Computed values

Crystal & Case & Functional & Remark & Result \\
\hline
the reaction SiH4* → SiH3* + H* on Si-terminated NbSi2(10-12) precovered with 5.2 I per nm² & 1.53 nm² cell & RPBE//rev-vdW-DF2 & the surface itself rearranges; the layer rearranges into a higher form than its reference, and a lower one may exist & energy of the transition state relative to the gas-phase reactant 0.53 eV; energy of the transition state less that on the clean surface, both relative to the gas 0.71 eV \\
HCOOH(ads) → COOH(ads) + H(ads) on MeCp-covered Ir(111) (1.9 MeCp/nm²) & 1.61 nm² cell & optB88-vdW//rev-vdW-DF2 & the same calculation in rev-vdW-DF2 missed its lab check on clean surfaces' barriers; any barrier to entering the layer is left out & energy of the transition state relative to the gas-phase reactant -0.26 eV \\
reaction Rh(EtCp)(cod)* → Rh(cyclo[CH2CH2CHCHCH2CHCHCH])(EtCp)* + H* on Rh(111) precovered with 5.7 CO per nm² & 1.57 nm² cell, cod: 1,5-cyclooctadiene & RPBE//rev-vdW-DF2 & the barrier may be too high, as the path starts above the reactants' lowest state; any barrier to entering the layer is left out & energy of the transition state relative to the gas-phase reactant 1.23 eV \\
elementary step *SiFI3 → *SiI3 + *F on the Ni/Si-terminated (010) facet of NiSi in the cell setting with b < a < c & - & rev-vdW-DF2 & this method missed its lab check; it probably has a faster way to split; only an estimate, as no saddle converged; a reactant or product has no intact minimum & energy of the transition state relative to the gas-phase reactant -1.13 eV \\
reaction ScCp2Cl* → Sc(cyclo[CCHCHCHCH])CpCl* + H* on Al/Sc-terminated Al3Sc(111) precovered with 2.5 (Cp) per nm² & 2.03 nm² cell & RPBE//rev-vdW-DF2 & the surface itself rearranges; any barrier to entering the layer is left out & energy of the transition state relative to the gas-phase reactant 2.19 eV \\
reaction Rh(CH2CHCH2)(CO)2* → Rh(CO)2* + CH2CHCH2* on Si-terminated MnP-type RhSi(011) (axes b < a < c) precovered with 3.8 CH2CHCH2 per nm² & 1.58 nm² cell & RPBE//rev-vdW-DF2 & the layer has a lower arrangement that the search missed; the saddle has no imaginary mode on a rigid slab; the surface itself rearranges; any barrier to entering the layer is left out & energy of the transition state relative to the gas-phase reactant 1.13 eV \\
loss of one O atom from adsorbed HCOOH to the Mo(321) surface, leaving CHOH* and O*, at a CO precoverage of 9.0 per nm² & 1.11 nm² cell & RPBE//rev-vdW-DF2 & the layer has a lower arrangement that the search missed; the barrier may be too high, as the path starts above the reactants' lowest state; the layer rearranges into a higher form than its reference, and a lower one may exist; the search may have missed a lower arrangement of the layer; any barrier to entering the layer is left out & energy of the transition state relative to the gas-phase reactant 0.26 eV \\
the reaction SiH2I2* → SiH2I* + I* on Ni-terminated δ-Ni2Si(100) (axes b < a < c) precovered with 2.9 CH2CHCH2 per nm² & 1.05 nm² cell & RPBE//rev-vdW-DF2 & the barrier may be too high, as the path starts above the reactants' lowest state; the saddle has no imaginary mode on a rigid slab; the layer rearranges into a higher form than its reference, and a lower one may exist; the barrier may be too low, as DFT didn't follow the whole path & energy of the transition state relative to the gas-phase reactant 1.23 eV; energy of the transition state less that on the clean surface, both relative to the gas 2.31 eV \\
the reaction Cu(hfac)2* → Cu(hfac)* + hfac* on Al-terminated θ-CuAl2(001) precovered with 10.9 H per nm² & 1.83 nm² cell, hfac: hexafluoroacetylacetonate & rev-vdW-DF2 & this method missed its lab check on clean surfaces' barriers; the saddle has no imaginary mode on a rigid slab; the surface itself rearranges; the layer rearranges into a higher form than its reference, and a lower one may exist & energy of the transition state relative to the gas-phase reactant -4.73 eV; energy of the transition state less that on the clean surface, both relative to the gas 1.08 eV \\
the reaction HCHO* → HCO* + H* on Ru(0001) precovered with 2.9 CH2CHCH2 per nm² & 1.02 nm² cell & r2SCAN+rVV10//rev-vdW-DF2 & the same calculation in rev-vdW-DF2 missed its lab check on clean surfaces' barriers; any barrier to entering the layer is left out & energy of the transition state relative to the gas-phase reactant -1.60 eV \\
reaction Ni(iPr-amd)2* → Ni(iPr-amd)* + iPr-amd* on Al/Ni-terminated NiAl(110) precovered with 8.5 H per nm² & 1.64 nm² cell, iPr-amd: N,N'-diisopropylacetamidinate & optB88-vdW//rev-vdW-DF2 & the same calculation in rev-vdW-DF2 missed its lab check on clean surfaces' barriers; the barrier may be far too high, as the path may not begin at the reactant's lowest pose; the surface itself rearranges; any barrier to entering the layer is left out; DFT didn't follow the whole path & energy of the transition state relative to the gas-phase reactant -1.41 eV \\
Br atom transfer from adsorbed SiBr$_3$CH$_3$ to the Si-terminated Mo$_5$Si$_3$(110) surface, leaving SiBr$_2$CH$_3$* & - & r2SCAN+rVV10//rev-vdW-DF2 & the same calculation in rev-vdW-DF2 missed its lab check; DFT didn't follow the whole path & energy of the transition state relative to the gas-phase reactant -0.03 eV \\